{"formula": "Ga2Al2NP3", "sg": "No. 8", "case": "biaxial ε_∥ = -1%, (100) plane", "xc": "GFN1-xTB (tight binding)", "volume [Å³ per atom]": 19}
{"formula": "SrMgGa4", "sg": "No. 187", "xc": "r²SCAN", "lattice constant a [Å]": 4.388, "lattice constant c [Å]": 7.611, "density [g/cm³]": 5.114, "mean distance to the nearest neighbour [Å]": 2.734}
{"formula": "MoPd6Au2", "sg": "C2/m", "xc": "HSE12s", "computed band gap [eV]": 0.0}
{"formula": "La4PtSe3", "sg": "No. 65", "case": "uniaxial strain ∥ [010]: -0.5%", "xc": "v2-sregTM", "density of states within about 0.2 eV of the Fermi level [states/eV per atom]": 0.696}